Calculated properties

CoPd₅ (space group Cmmm), at 7.5 GPa | DFT (PBEsol) | volume 13.5 Å³ per atom
ZrV₂N (space group P4/nmm) | AM05 | volume 12.7 Å³ per atom
BiInCl₆ (space group R3̄) | BEEF-vdW | volume 28.7 Å³ per atom
Ti₅Co₆Cu (space group Immm), -1.5% uniaxial strain along [001] | MACE-MPA-0 (machine-learned potential) | volume 12.8 Å³ per atom